Hf-CHA (silica framework with 3 Ge) by the DFT code (rVV10) => binding of H2O 92.6 kJ/mol, density 2.03 g/cm³, largest sphere that passes 3.7 Å